DFT results

With r2SCAN meta-GGA, we obtain for potassium scandium fluoride (KSc2F7) in Cmmm, No. 65 a bulk modulus B_0 of 82 GPa.

Calculations on ZnAlPSe in Pca21 with r2SCAN+rVV10 yield a bulk modulus B_0 of 78 GPa.

Calculations on cadmium orthogermanate in R-3, No. 148 with r2SCAN meta-GGA yield a bulk modulus B_0 of 40 GPa.

With r2SCAN+rVV10, we obtain for Y2GeAs in Cmcm, No. 63 a bulk modulus B_0 of 83 GPa.

With r2SCAN meta-GGA, we obtain for scandium tantalum oxide (ScTa3O9) in P21/m, No. 11 a bulk modulus B_0 of 150 GPa.

With r2SCAN meta-GGA, we obtain for magnesium tin oxide (Mg2Sn9O13) in C2/m, No. 12 a bulk modulus B_0 of 55 GPa.

With r2SCAN meta-GGA, we obtain for barium scandium oxide (Ba3Sc2O6) in I4/mmm, No. 139 a bulk modulus B_0 of 102 GPa.

Calculations on the Nb-Pd compound Nb3Pd in Cmmm, No. 65 with r2SCAN meta-GGA yield a bulk modulus B_0 of 187 GPa.

Calculations on lanthanum bismuth selenide (La5Bi4Se) in Immm, No. 71 with DFT (PBEsol) yield a bulk modulus B_0 of 56 GPa.

With r2SCAN+U, we obtain for lithium gallium chromium oxide (Li4GaCr3O8) in P2/m, No. 10 a bulk modulus B_0 of 139 GPa.

Calculations on potassium copper niobium selenide (KCu2NbSe4) in Ama2, No. 40 with r2SCAN meta-GGA yield a bulk modulus B_0 of 23 GPa.

With r2SCAN+rVV10, we obtain for Ra2Mn2Bi2O in P63/mmc a bulk modulus B_0 of 42 GPa.

Calculations on terbium manganese iodide (Tb7MnI12) in R-3, No. 148 with r2SCAN meta-GGA yield a bulk modulus B_0 of 19 GPa.

Calculations on Mg3ZnS4 in I-42m with r2SCAN meta-GGA yield a bulk modulus B_0 of 64 GPa.

With DFT (PBEsol), we obtain for yttrium tantalum cobalt boride (YTaCo4B4) in P4/mmm, No. 123 a bulk modulus B_0 of 201 GPa.

With r2SCAN+D4, we obtain for dimorphite (As4S3) in Pnma a bulk modulus B_0 of 10 GPa. In experiments on As4S3 (Pnma), the bulk modulus is 17 GPa (β, 298 K, isothermal).

With r2SCAN meta-GGA, we obtain for RbLaO2 in R-3m a bulk modulus B_0 of 71 GPa.

Calculations on the Pt-Ag compound PtAg in P-6m2, No. 187 with r2SCAN meta-GGA yield a bulk modulus B_0 of 181 GPa.

Calculations on Hf2C in R-3m with r2SCAN meta-GGA yield a bulk modulus B_0 of 141 GPa.

Calculations on Zn4OTe3 in P-43m with r2SCAN meta-GGA yield a bulk modulus B_0 of 62 GPa.

With r2SCAN+U, we obtain for CdNiF6 in R-3 a bulk modulus B_0 of 38 GPa.

Calculations on CdSbAs in C2 with r2SCAN+rVV10 yield a bulk modulus B_0 of 40 GPa.

With r2SCAN meta-GGA, we obtain for the Fe-Ni compound FeNi4 in I4/m, No. 87 a bulk modulus B_0 of 211 GPa.

With r2SCAN meta-GGA, we obtain for the Pr-Pd-Au compound PrPd2Au4 in I4/mmm, No. 139 a bulk modulus B_0 of 135 GPa.

Calculations on In5P3Te3 in Pmm2, No. 25 with r2SCAN meta-GGA yield a bulk modulus B_0 of 43 GPa.

Calculations on Pt5Te4 in P21/c with r2SCAN meta-GGA yield a bulk modulus B_0 of 124 GPa.

Calculations on scandium nickel arsenide (Sc2NiAs) in Amm2, No. 38 with r2SCAN meta-GGA yield a bulk modulus B_0 of 110 GPa.

Calculations on In2BiSe in I41/amd with r2SCAN+rVV10 yield a bulk modulus B_0 of 56 GPa.

With r2SCAN meta-GGA, we obtain for Sr4OF6 in P42/nmc, No. 137 a bulk modulus B_0 of 70 GPa.

Calculations on Fe3Ge in Pm-3m with r2SCAN+rVV10 yield a bulk modulus B_0 of 172 GPa.

Calculations on samarium nickel arsenide (SmNi4As2) in P42/mnm, No. 136 with r2SCAN meta-GGA yield a bulk modulus B_0 of 156 GPa.

With r2SCAN+rVV10, we obtain for Na2Sn4O9 in P-3c1 a bulk modulus B_0 of 137 GPa.